Calculated properties

Crystal & Symmetry & Theory & Longitudinal speed of sound in a polycrystal [km/s] & Transverse speed of sound in a polycrystal [km/s] & Elastic Debye temperature [K] \\
\hline
orthorhombic vanadium chromium boride (VCrB4) & Pmma & r²SCAN & 10.39 & 6.605 & 1090 \\